Simulation summary

HSE06 predicts that a neutral selenium vacancy in ordered Cd$_{0.25}$Zn$_{0.75}$Se in No. 215 (Se-rich limit) has a defect formation enthalpy ΔH$_{f}$ of 3.53 eV.
r2SCAN predicts that a neutral oxygen vacancy in Al$_{2}$Ca$_{3}$O$_{6}$ in No. 161 (O-rich limit) has a defect formation enthalpy ΔH$_{f}$ of 6.26 eV.
r2SCAN predicts that a neutral platinum vacancy in Pt$_{6}$MnW in No. 123 (Pt-rich limit) has a defect formation enthalpy ΔH$_{f}$ of 1.38 eV.
r2SCAN+rVV10 predicts that a neutral Te vacancy in ZnBe4Te5 in I-4 (Te-rich) has a defect formation enthalpy ΔH$_{f}$ of 3.99 eV.